| Crystal | System | Theory | Remark | Result |
|---|---|---|---|---|
| α-cristobalite SiO2(101) with 4.9 single silanols per nm² | reaction O-MoCl4* + H2O2 → O-MoCl3(OOH)* + HCl (co-reactant's ligand exchange; following O-H* + MoCl5 → O-MoCl4* + HCl; the grafted Mo is bonded to one O of the surface), 1.63 nm² cell | HSE06-D3(BJ)//r2SCAN+rVV10 | r2SCAN+rVV10 missed its lab check on barriers; a lower path may exist; the saddle may be that of another motion | activation energy from the adsorbed state 0.96 eV; relative energy of the transition state (zero = separated reactants) 0.03 eV |
| H-covered Ge(001)-2×1 | reaction SnH4(g) + H* → SnH3* + H2(g) (exchange with a surface group; the two bonds swap partners) at a surface Ge atom, 2.56 nm² cell | rev-vdW-DF2//r2SCAN+rVV10 | not checked against measurements | activation energy from the adsorbed state 1.42 eV; relative energy of the transition state (zero = separated reactants) 1.21 eV; activation energy of the reverse reaction starting from the adsorbed products 1.92 eV; energetic span δE, max(Ej − Ei) with state j after state i, desorption included 1.42 eV |
| fully OH-capped Si(111) (1:1 ratio of OH to top-layer Si) | etch step (*Si)3Si(OH) + HCl(g) → (*Si)2SiCl(OH) + *SiH (HCl breaking the Si-Si back bond), simulation box with 1.15 nm² in-plane area | HSE06-D3(BJ)//r2SCAN+rVV10 with a ωB97M-V cluster correction | r2SCAN+rVV10 missed its lab check on barriers; a higher saddle may lie on the way; a lower path may exist; the saddle covers only a later part of the step | activation energy from the adsorbed state 1.71 eV; transition state energy ETS referenced to the free reactants 1.33 eV |